compound & symmetry & method & result \\
\hline
In2AlGaSe4 & P1 & GGA-PBEsol & mean nearest-neighbour (NN) distance of gallium for a coordination number of 4 2.430 Å \\
In3GaAs4 & Amm2 & r²SCAN & mean nearest-neighbour (NN) distance of gallium for a coordination number of 4 2.509 Å \\
Ca$_3$AlGa$_2$Si$_2$TaO$_{14}$ & C2, No. 5 & HSE & mean nearest-neighbour (NN) distance of gallium for a coordination number of 4 1.844 Å; mean nearest-neighbour (NN) distance of aluminum for a coordination number of 4 1.771 Å \\
AlGa3GeO8 & Cm & r²SCAN & mean nearest-neighbour (NN) distance of gallium for a coordination number of 4 1.874 Å; mean nearest-neighbour (NN) distance of aluminum for a coordination number of 4 1.903 Å \\
InGaSSe2 & Cc & HSE & mean nearest-neighbour (NN) distance of gallium for a coordination number of 4 2.395 Å; mean nearest-neighbour (NN) distance of indium for a coordination number of 4 2.576 Å \\
In$_2$GaAlAsSb$_3$ & Cm, No. 8 & r²SCAN & mean nearest-neighbour (NN) distance of gallium for a coordination number of 4 2.612 Å; mean nearest-neighbour (NN) distance of indium for a coordination number of 4 2.781 Å \\
Al3GaN3P & Cm & r²SCAN & mean nearest-neighbour (NN) distance of gallium for a coordination number of 4 2.044 Å; mean nearest-neighbour (NN) distance of aluminum for a coordination number of 4 2.029 Å \\
aluminum gallium titanium oxide (Al$_3$GaTiO$_8$) & Cm, No. 8 & HSE & mean nearest-neighbour (NN) distance of gallium for a coordination number of 4 1.952 Å; mean nearest-neighbour (NN) distance of aluminum for a coordination number of 4 1.812 Å \\
CsRbGa2S4 & C2 & r²SCAN & mean nearest-neighbour (NN) distance of gallium for a coordination number of 4 2.288 Å \\